Simulation summary

r²SCAN predicts that CrLi3H6 [R-3c] has a minimum chromium–hydrogen bond distance d_min of 1.71 Å and a minimum lithium–hydrogen bond distance d_min of 1.89 Å.
r²SCAN+rVV10 gives C8H8Ag2N4O5S [P-1] a minimum oxygen–hydrogen bond distance d_min of 0.98 Å, a minimum carbon–hydrogen bond distance d_min of 1.08 Å, a minimum carbon–nitrogen bond distance d_min of 1.33 Å, a d_NN(C–C) of 1.38 Å, a minimum oxygen–sulfur bond distance d_min of 1.47 Å and a minimum silver–nitrogen bond distance d_min of 2.16 Å.
r²SCAN+rVV10 predicts that SnGe3I8 [R-3m] has a minimum germanium–iodine bond distance d_min of 3.01 Å and a minimum tin–iodine bond distance d_min of 3.14 Å.
r²SCAN gives GaIrRuMn [F-43m] a minimum manganese–iridium bond distance d_min of 2.60 Å, a minimum manganese–ruthenium bond distance d_min of 2.60 Å and a minimum ruthenium–gallium bond distance d_min of 2.60 Å.
r²SCAN gives Zr2Hf3YN6 [C2/m] a minimum hafnium–nitrogen bond distance d_min of 2.21 Å, a minimum zirconium–nitrogen bond distance d_min of 2.32 Å and a minimum yttrium–nitrogen bond distance d_min of 2.37 Å.
r²SCAN+rVV10 predicts that Bi3Y6SbTe2 [C2/m] has a minimum yttrium–antimony bond distance d_min of 3.06 Å, a minimum yttrium–bismuth bond distance d_min of 3.08 Å and a minimum yttrium–tellurium bond distance d_min of 3.13 Å.
r²SCAN predicts that Ti2RuS4 [C2/m] has a minimum ruthenium–sulfur bond distance d_min of 2.38 Å and a minimum titanium–sulfur bond distance d_min of 2.42 Å.
r²SCAN+rVV10 gives MnCsP2S7 [C2] a minimum phosphorus–sulfur bond distance d_min of 2.00 Å, a minimum manganese–sulfur bond distance d_min of 2.37 Å and a minimum cesium–sulfur bond distance d_min of 3.48 Å.